Simulation summary

| formula | space group | case | method | remark | substitution energy [eV] |
|---|---|---|---|---|---|
| FeRh3Al2 | P4/mmm | Mn substituting for Fe, 1 in 4 | SOGGA | doubtful: it includes the strain energy of another functional's geometry | -0.25 |
| Pd3 S1 | Cmcm | Sb_Pd (9-fold site), 1-in-24 replacement | BEEF-vdW | doubtful: it includes the strain energy of another functional's geometry | 0.45 |
| chalcopyrite ZnSnSb2 | - | Pd_Zn, 1-in-10 replacement | DFT-PBEsol | doubtful | 0.08 |
| Hf3 Pt1 S8 | C2/m | As_S (site 3 of 4), 1-in-24 replacement | rVV10 | - | 2.22 |
| Mo2 Rh1 Ti2 | I4/mmm | Hf_Mo, 1-in-10 replacement | WC | doubtful: it includes the strain energy of another functional's geometry | 0.63 |
| Al6 Ga2 Sr1 | P4/mmm | Ge_Al (site 2 of 3), 1-in-24 replacement | MS0 | doubtful: it includes the strain energy of another functional's geometry | 0.24 |
| Co1 S1 Te1 | - | P_S in a sheet, 1-in-12 replacement | DFT-r2SCAN | doubtful | 0.66 |
| Al8As3Sb5 | Pm | P substituting for Sb (site 2 of 4), 1 in 20 | DFT-r2SCAN | - | -0.68 |
| stannite Cu2CdSnS4 | I-42m | Si substituting for S, 1 in 16 | DFT-PBEsol | doubtful: it includes the strain energy of another functional's geometry | 2.60 |
| Mo3 S4 Se4 Ta1 | - | N_S (site 2 of 4) in a sheet, 1-in-12 replacement | r²SCAN+SOC | doubtful: it includes the strain energy of another functional's geometry | 1.55 |
| Mg1 P2 | Pna2_1 | Se_P (site 2 of 2), 1-in-16 replacement | DFT-HSE06 | - | 0.79 |
| β1-Ni3Si | - | Zn_Ni, 1-in-24 replacement | optB86b-vdW | doubtful: it includes the strain energy of another functional's geometry | 0.46 |
| chalcopyrite MgSiAs2 | I-42d | Te_Si, 1-in-8 replacement | DFT-PBEsol | - | 2.12 |
| Ge3 Ni1 Y2 | P6/mmm | Zn_Ni, 1-in-4 replacement | DFT-HSE06 | doubtful | 1.37 |
| Ag1 Au1 Ba4 O6 | Cmcm | Cl_O (site 3 of 3), 1-in-12 replacement | SevenNet-0+D3(BJ) (machine-learned potential) | - | 0.22 |
| Ge1 Li2 Se4 Zn1 | Pc | Ni_Li (site 1 of 2), 1-in-8 replacement | DFT-r2SCAN | - | 2.54 |
| Ba1 Cd2 Cs2 Te4 | P-1 | I_Te (3-fold site), 1-in-12 replacement | DFT-HSE06 | doubtful: it includes the strain energy of another functional's geometry | 0.98 |
| rocksalt SnTe | Fm-3m | Zr_Sn, 1-in-16 replacement | DFT (LDA) | doubtful: it includes the strain energy of another functional's geometry | 0.02 |
| Ba1 Cd1 O1 Se1 | P6_3mc | Al_Cd, 1-in-8 replacement | vdW-DF2 | doubtful: it includes the strain energy of another functional's geometry | -1.26 |
| Ca1 O4 Te1 | P2/c | Sb_Ca, 1-in-8 replacement | r²SCAN+D3(BJ)-ATM | - | 6.50 |
| L12 TaIr3 | - | Ag_Ir, 1-in-24 replacement | DFT-PBEsol | - | 2.02 |
| Ag1 Al3 La12 | P4/mmm | Ga_Al (site 2 of 2), 1-in-6 replacement | DFT-HSE06 | - | -0.27 |
| PdSn5 | Fmmm | Bi substituting for Sn (site 1 of 3), 1 in 20 | DFT (LDA) | - | 0.08 |
| Ge2 Se2 Sn1 Te1 | P3m1 | Ga_Ge (site 2 of 4), 1-in-12 replacement | PET-OMat-S (machine-learned potential) | - | -0.14 |